First-principles data

ωB97X-D3(BJ) run on gas-phase protolysis MoHCp(CO)3 + HCOOH → Mo(HCOO)Cp(CO)3 + H2 finished: S(TS) − S(separated reactants) at 298 K and 1 bar on the singlet spin surface = -166.0 J/(mol K), zero-point energy correction to the activation enthalpy from separated reactants (singlet pathway) = -7.4 kJ mol⁻¹
HSE06 hybrid DFT run on monoclinic HfO2, substitutional Tc impurity at the Hf site, charge -1, spin 1, about C1 symmetry, nucleus: O with 3 Hf at 2.12 to 2.23 Å and 1 Tc at 2.23 Å, 2.23 Å from the atom with the most spin finished: local p-channel spin population (PAW-sphere projection) = 0.011 electrons
HSE06 ΔSCF on r2SCAN geometries run on amorphous In-Ga-Zn oxide (In:Ga:Zn = 3:1:1), O atom (neighbours In at 2.09 Å (which has 6 O), In at 2.21 Å (5 O), In at 2.22 Å (6 O), Zn at 2.37 Å (5 O); 2.62 Å from the defect) at an O vacancy with one H 2.2 Å away (charge -1; as H on metal; the missing O was bonded to 2 In and 1 Zn; the metals nearest to the vacant site are In at 1.6 Å, Zn at 1.7 Å, In at 2.4 Å, Ga at 3.3 Å and In at 3.5 Å) (remark: not checked against measurements; a learned potential made the glass; it may ionize in a larger cell; metals trap two of the electrons, and in HSE06 such forms are almost never as stable as charge +1; without the cell's charged background, about 0.2 eV higher per unit of positive charge) finished: O 1s BE shift vs. mean O BE of the defect-free film = -0.65 eV
HSE06 hybrid DFT run on alpha-Al2O3 (space group R-3c), interstitial Rh, charge +2, spin 1/2, about Ci symmetry, nucleus: O with 4 Al at 1.90 to 2.10 Å and 1 Rh at 2.01 Å, 2.01 Å from the atom with the most spin, mean of 4 alike finished: a_iso(¹⁷O) = -10.2 MHz, ¹⁷O dipolar hyperfine coupling T (A∥ = a_iso + 2T) = -2.81 MHz, e²qQ/h for ¹⁷O = -3.33 MHz, asymmetry of the EFG tensor = 0.77, atomic spin population (Voronoi partitioning) = 0.010 electrons, site-projected net spin of s character (PAW sphere) = 0.001 electrons
DD-PBE0 on HSE06 geometries run on beta-Ga2O3 (space group C2/m, #12), nearest-neighbor Ge_Ga–Fe_Ga pair, charge 0, spin 2, on the Ga site with 4 O at a mean 1.84 Å and the Ga site with 6 O at a mean 2.00 Å, about C1 symmetry, nucleus: O with 1 Ge at 1.73 Å, 1 Ga at 1.97 Å and 1 Fe at 2.13 Å, 2.13 Å from the atom with the most spin finished: a_iso(¹⁷O) = -11.6 MHz, ¹⁷O dipolar hyperfine coupling T (A∥ = a_iso + 2T) = -1.57 MHz, e²qQ/h for ¹⁷O = -6.59 MHz, atomic spin population (Voronoi partitioning) = 0.036 electrons
r2SCAN meta-GGA run on an O vacancy near the interface of HfO2 on Ge(001), 0.4 Å into the amorphous HfO2 from interface 1, the upper (001) face of Ge against HfO2, at a site bonded to 2 Ge + 1 Hf, Fermi level at the VBM of Ge, against O2 molecules (remark: one site in one model; not checked against measurements) finished: defect formation energy in charge state 0 = 3.38 eV, defect formation energy in charge state -2 = 4.38 eV
HSE06 on r2SCAN geometries run on amorphous In-Zn oxide (In:Zn = 1:3), O atom (bonded to 1 In and 3 Zn; 3.44 Å from the defect) at an O vacancy (charge +2; the missing O was bonded to 4 Zn; nearest metals Zn at 2.2 Å, Zn at 2.4 Å, Zn at 2.5 Å, Zn at 2.8 Å and Zn at 3.5 Å) (remark: such values missed their lab check; a learned potential made the glass; the sign means little, as η is near 1) finished: nuclear quadrupole coupling constant C_Q of ¹⁷O = 2.29 MHz
PBEsol on HSE06 geometries run on rutile SnO2 (space group P42/mnm), Ca on Sn's site, charge +1, spin 3/2, about Cs symmetry, nucleus: Sn with 6 O at 2.00 to 2.11 Å, 2.09 Å from the atom with the most spin (remark: the ground state is unsure; not a gapped ground state in this method; the isotropic part lacks core polarization) finished: Fermi contact term of the ¹¹⁹Sn hyperfine interaction = 111 MHz, anisotropic part (A∥ − a)/2 of the ¹¹⁹Sn hyperfine interaction = -0.55 MHz
r2SCAN+rVV10 run on SiO2 (amorphous, Si:OH = 6:1, model formula Si36O75H6), reaction Si-O + CH3OH → Si-OCH3 + H-O of one molecule with one Si-O bond, at the saddle point, site: 1.61 Å Si–O bond selected for low product energy, Si coordinated by 4 O, leaving O by 2 Si, angle to the bond 141° (remark: the glass is a bond-switching model) finished: Bader charge on the attacked Si atom = 3.26 e, q_Bader(leaving O) = -1.52 e, Bader effective charge of the O atom originating from the molecule = -1.34 e, q_Bader(transferred H) = 0.64 e
TASK on r2SCAN geometries run on GaAlAs2:Zn (P-4m2, [Zn] = 6.8×10²⁰ cm⁻³, 6.25% of Al sites), chemically ordered alloy, periodic neutral impurities, r2SCAN lattice of the undoped host, spin-orbit coupling neglected (remark: not checked against measurements) finished: VBM shift upon doping, with host-core alignment = 0.109 eV, Bloch character retained by the valence band edge = 95 %, VBM weight on Zn = 2.4 %, doping-induced conduction band edge shift (aligned at the host cores) = 0.048 eV, conduction-band-edge spectral weight after doping = 99 %, Zn character at the bottom of the conduction band = 0.2 %
r2SCAN meta-GGA run on amorphous Ga-Zn-O with Ga:Zn = 2:1, O atom (bonded to 3 Ga; 2.82 Å from the defect) at an O vacancy holding one H (charge +1; as H on metal; the missing O was bonded to 2 Ga and 1 Zn; nearest metals Ga at 1.7 Å, Zn at 2.0 Å, Ga at 2.5 Å, Zn at 2.9 Å and Ga at 3.1 Å) (remark: such values missed their lab check; a learned potential made the glass; includes a lasting rearrangement of the glass) finished: nuclear quadrupole coupling constant C_Q of ¹⁷O = 5.24 MHz, asymmetry η_Q of the quadrupole coupling tensor = 0.24
RPBE//r2SCAN+rVV10 run on hydrogen-passivated germanium (111) surface, reaction GeH3SiH3(g) + H* → SiH3* + GeH4(g) (exchange with a surface group; the two bonds swap partners) at a surface Ge atom, 1.25 nm² surface cell (remark: not checked against measurements) finished: adsorption energy before reaction (negative if bound) = 0.17 eV, E(separated products) − E(separated reactants) = -0.06 eV, reaction energy excluding product desorption (separated reactants to adsorbed products) = 0.05 eV, desorption energy E_des (gaseous product) = -0.11 eV
r2SCAN+rVV10 run on one Pb adatom on free-standing monolayer 1H-MoS2 with one Mo replaced by Re, where the atom settles on the sheet (remark: the spin state depends on the k-mesh) finished: Hirshfeld spin moment of Pb = 1.30 μB, net magnetic moment (spin) = 3 μB
HSE06 on r2SCAN geometries run on a-InGaZnO (In:Ga:Zn = 3:2:1), O atom (bonded to 1 In and 2 Ga at 1.81 to 2.08 Å), undefected host, quenched structure no. 5 (remark: such values missed their lab check; a learned potential made the glass) finished: nuclear quadrupole coupling constant C_Q of ¹⁷O = 5.77 MHz
LAK on r2SCAN geometries run on amorphous In-Zn oxide (In:Zn = 1:2), Zn atom (bonded to 4 O; 3.62 Å from the defect) at an O vacancy (charge 0; the missing O was bonded to 1 In and 2 Zn; nearest metals Zn at 1.6 Å, Zn at 1.6 Å, In at 1.9 Å, Zn at 3.3 Å and Zn at 3.4 Å) (remark: such values missed their lab check; a learned potential made the glass) finished: nuclear quadrupole coupling constant C_Q of ⁶⁷Zn = 16.6 MHz
r2SCAN meta-GGA run on amorphous In-Zn-O with In:Zn = 2:1, In atom (neighbours O at 2.09, 2.11, 2.11, 2.16 and 2.36 Å; H at 1.98 Å; nearest metal Zn at 3.31 Å; 1.95 Å from the defect) at an O vacancy holding one H (charge +1; as H on metal; the missing O was bonded to 3 In and 1 Zn; nearest metals In at 1.9 Å, In at 2.3 Å, In at 2.3 Å, Zn at 2.7 Å and In at 3.3 Å) (remark: not checked against measurements; a learned potential made the glass; without the cell's charged background, about 0.2 eV higher per unit of positive charge; with the core hole its sign may differ) finished: In 1s binding energy shift without final-state effects, relative to the In average in the defect-free film = -0.27 eV, initial-state contribution to the In 1s binding energy shift, referenced to the same atom with no defect present = 0.30 eV
transition-state theory with Eckart tunneling on PW6B95-D3(BJ)//ωB97X-D3(BJ) run on protolytic elimination of CH3OH from Hf(CH3O)2(OH)2 + H2O to form Hf(CH3O)(OH)3 in the gas phase (remark: the same calculation in ωB97M-V missed its lab check on rates; overstated, as the saddle lies below the reactants) finished: log10 of the bimolecular rate constant in cm³/(molecule·s) at 100 °C (high-pressure limit) = -14.2, log10 of the bimolecular rate constant in cm³/(molecule·s) at 200 °C (high-pressure limit) = -14.2, log10 of the bimolecular rate constant in cm³/(molecule·s) at 300 °C (high-pressure limit) = -14.1, log10 of the bimolecular rate constant in cm³/(molecule·s) at 400 °C (high-pressure limit) = -14.1
r2SCAN + T-matrix run on zinc blende BP (space group F-43m, #216), Cr_i center, charge-neutral (remark: not checked against measurements) finished: lowest resonant phonon-scattering frequency, sharp or broad, from the scattering phase shifts = 7.3 THz
RPBE//rev-vdW-DF2 run on elementary step SiH4* → SiH3* + H* on CoSi2(111) (Si termination) with 1,4-diisopropyl-1,4-diazabutadiene pre-adsorbed at 0.7 per nm², 1.49 nm² cell, iPr-dad: 1,4-diisopropyl-1,4-diazabutadiene (remark: DFT didn't follow the whole path) finished: reverse activation barrier from the separately adsorbed products = 1.27 eV, transition-state energy relative to the gas-phase reactant = 0.56 eV
r2SCAN meta-GGA run on a-InGaZnO (In:Ga:Zn = 1:4:1), Ga atom (bonded to 4 O; 2.61 Å from the defect) at interstitial H (charge -1; as H on metal; nearest metals Ga at 1.5 Å, Ga at 2.6 Å, Ga at 2.6 Å, In at 2.9 Å and Zn at 3.2 Å) (remark: not checked against measurements; a learned potential made the glass; usually not the lowest form at this charge; includes a lasting rearrangement of the glass; without the cell's charged background, about 0.2 eV higher per unit of positive charge; with the core hole its sign may differ) finished: Ga 1s binding energy shift without final-state effects, relative to the Ga average in the defect-free film = 0.08 eV, initial-state contribution to the Ga 1s binding energy shift, referenced to the same atom with no defect present = 0.11 eV
HSE06-D3(BJ)//r2SCAN+rVV10 run on (2×1) Si(100) with one hydrogen atom chemisorbed on each atom of the surface dimers, etch step (*Si)2(*SiH)SnH + H2O2(g) → (*Si)(*SiH)SnH(OH) + *Si(OH) (H2O2 breaking the Sn-Si back bond; Sn in place of the reacting Si atom), 1.18 nm² surface cell (remark: r2SCAN+rVV10 missed its lab check on barriers; a lower path may exist; its electronic state is in doubt; the saddle may be that of another motion) finished: E_act (adsorbed reactants → TS) = 1.44 eV, transition-state energy minus the sum of the isolated reactant energies = 1.16 eV, reverse barrier height = 4.73 eV, overall activation energy (maximum energy increase from any state to any subsequent state) = 1.44 eV
TASK on r2SCAN geometries run on F-43m AlSb with [Te_Sb] = 1.1×10²¹ cm⁻³ (6.25% of Sb sites), periodic doping, neutral charge state, lattice vectors held at pristine r2SCAN+rVV10 values, SOC off (remark: not checked against measurements) finished: computed bandgap of the undoped material = 2.083 eV
r2SCAN on HSE06 geometries run on HfZrO4 (space group Pc, #7), nearest-neighbor F_O–C_O pair, polar orthorhombic phase, Hf and Zr in alternate (001) planes, charge 0, spin 1/2, on the O site with 1 Hf and 2 Zr at a mean 2.11 Å and the O site with 2 Hf and 2 Zr at a mean 2.19 Å, about C1 symmetry, nucleus: F with 2 Zr at 2.20 to 2.28 Å, 1 Hf at 2.26 Å and 1 O at 2.44 Å, part of the defect, 2.82 Å from the atom with the most spin (remark: this charge is never the stable one) finished: atomic spin population (Voronoi partitioning) = 0.000 electrons
r2SCAN meta-GGA run on YAl3N4 (space group Cm), Pd on Y's site, an ordered alloy finished: d_NN(Pd–N) at q = +3 = 1.82 Å, off-center displacement of Pd (charge state +3) = 0.62 Å, d_NN(Pd–N) at q = +2 = 1.94 Å, off-center displacement of Pd (charge state +2) = 0.07 Å, d_NN(Pd–N) at q = -1 = 2.12 Å, off-center displacement of Pd (charge state -1) = 0.12 Å
ωB97M-V//ωB97X-D3(BJ) run on gas-phase dissociation NiH(iPr-amd)⁺ → NiH + iPr-amd⁺ (rearranged), iPr-amd: N,N'-diisopropylacetamidinato (remark: not checked against measurements; a ground state's spin is unsure) finished: 0 K dissociation energy = 1.22 eV
RPBE-D3//r2SCAN+rVV10 run on atomic N adsorbed on β-Si3N4(10-10) with 4.5 NH2 and 4.5 NH per nm², coverage 0.76 per nm² (remark: not checked against measurements; at best metastable, as a reacted form is lower in r2SCAN+rVV10; a bond of the surface opens) finished: energy of adsorption, negative when adsorption is favorable = -1.72 eV, E(adsorbate/surface) − E(surface) − ½E(N2) = 3.33 eV
r2SCAN+rVV10 run on amorphous SiO2 with 4.1 F per nm², ligand transfer F* + SnCl4 → Cl* + SnFCl3, which hands Cl to a top Si atom (originally bonded to 3 O and 1 F), 1.45 nm² cell (remark: one patch of a glass that a learned potential made; the surface is metastable, as it has a lower form) finished: QTAIM charge of the reacting Si atom in the transition state = 3.32 e, QTAIM charge of the reacting F atom in the transition state = -0.82 e, QTAIM charge of the reacting Sn atom in the transition state = 2.19 e, QTAIM charge of the reacting Cl atom in the transition state = -0.65 e
HSE06 on r2SCAN geometries run on a-InGaZnO (In:Ga:Zn = 2:1:3), Zn atom (bonded to 4 O at 1.92 to 2.05 Å), undefected host, quenched structure no. 6 (remark: such values missed their lab check; a learned potential made the glass) finished: nuclear quadrupole coupling constant C_Q of ⁶⁷Zn = 15.4 MHz
HSE06+D3(BJ) run on V_O–H complex near the a-HfO2/1L-MoS2 interface, 1.1 Å into the a-HfO2 from interface 1 (remark: one site in one model; the defect moves or rebonds away from this site; a lower structure may be missing; the passivant doesn't stay bonded at the defect; includes a wider rearrangement of the stack; not checked against measurements) finished: binding energy (positive if bound) relative to interstitial H 5.4 Å into the amorphous HfO2 (Fermi level at the VBM of monolayer MoS2) = -0.30 eV, binding energy (positive if bound) relative to interstitial H 5.4 Å into the amorphous HfO2 (Fermi level at mid-gap of monolayer MoS2) = -0.30 eV, binding energy (positive if bound) relative to interstitial H 5.4 Å into the amorphous HfO2 (Fermi level at the CBM of monolayer MoS2) = -0.30 eV
DD-r2SCAN run on bixbyite Y2O3, Cu_Y center, at the Y site with 6 O neighbors (average distance 2.28 Å), spin moment 2 μB in the 0 charge state and 1 μB in the -1 charge state, with the 0 charge state in a metastable structure (remark: such values missed their lab check) finished: vertical PL energy, conduction band electron captured by the defect at q = 0 = 3.53 eV, vertical photoionization energy for electron emission from charge state -1 = 6.09 eV
r2SCAN meta-GGA run on amorphous Ga-Zn-O with Ga:Zn = 1:1, Zn atom (bonded to 4 O; 3.82 Å from the defect) at an O vacancy (charge 0; the missing O was bonded to 2 Ga and 1 Zn; nearest metals Zn at 1.4 Å, Ga at 1.7 Å, Ga at 3.0 Å, Ga at 3.1 Å and Ga at 3.4 Å) (remark: not checked against measurements; a learned potential made the glass; with the core hole its sign may differ) finished: Zn 1s binding energy shift without final-state effects, relative to the Zn average in the defect-free film = 1.16 eV, initial-state contribution to the Zn 1s binding energy shift, referenced to the same atom with no defect present = 0.10 eV
HSE06 on r2SCAN geometries run on amorphous Ga-Zn-O with Ga:Zn = 5:1, Ga atom (bonded to 4 O; 2.63 Å from the defect) at interstitial H (charge -1; as a hydroxyl; nearest metals Ga at 2.4 Å, Ga at 2.5 Å, Ga at 2.6 Å, Ga at 3.1 Å and Ga at 3.2 Å) (remark: such values missed their lab check; a learned potential made the glass; metals trap two of the electrons; includes a lasting rearrangement of the glass) finished: ⁷¹Ga quadrupolar coupling constant C_Q = 18.9 MHz